At the rev-vdW-DF2 level, substitutional I on the Ta site 3.3 Å below the N-terminated ε-TaN(10-11) surface shows a signed vertical distance of I above the clean slab's top atoms of -3.00 Å, a distance of I from the ideal lattice position of 0.38 Å, a distance from the iodine atom to its nearest nitrogen neighbor of 2.29 Å, a distance from the iodine atom to its nearest tantalum neighbor of 2.64 Å, a Bader charge of the iodine atom of 0.19 e and a maximum atomic displacement d_max in the host of 0.35 Å.
At the rev-vdW-DF2 level, substitutional I at the Si site 5.0 Å below the Si/Ti-terminated TiSi(210) surface (axes b < c < a) shows a signed vertical distance of I above the clean slab's top atoms of -4.95 Å, a distance of I from the ideal lattice position of 0.19 Å, a distance from the iodine atom to its nearest titanium neighbor of 2.59 Å, a distance from the iodine atom to its nearest silicon neighbor of 2.73 Å, a Bader charge of the iodine atom of -0.92 e and a maximum atomic displacement d_max in the host of 0.28 Å.